Computed values

- InGaZnO4 with an amorphous structure, reaction In-O + H2 → In-H + H-O of one molecule with one In-O bond, for one 2.09 Å bond chosen for a low-energy transition state, attacked In bonded to 5 O, leaving O bonded to 1 Zn and 2 In at 93° and 132° to that bond: PBE0-D3(BJ) on r2SCAN+rVV10 geometries (remark: not checked against measurements; a learned potential made the glass; other bonds change too; the search is unsure in glasses with a metal; includes a lasting rearrangement of the glass) energy of the unreacted molecule adjacent to the bond vs. the isolated molecule and guest-free glass 0.32 eV
- Al substituting for Ir at the coincidence interface of IrAl(110) with O-terminated α-quartz SiO2(0001), one antisite atom per 1.27 nm², matched at 10:6 surface cells, rotated by 0°, SiO2 strained by 1.4% and -0.6%: r2SCAN meta-GGA (remark: not checked against measurements; an idealized interface, with no sites tried inside the SiO2; the partner has distorted; the host has moments that may be an artifact; the conductor would break within itself first; the fracture surfaces are metastable; the bare oxygen-rich face may have a lower form) antisite segregation energy to the free IrAl fracture surface relative to a substitutional site in bulk IrAl (negative if bound) -4.45 eV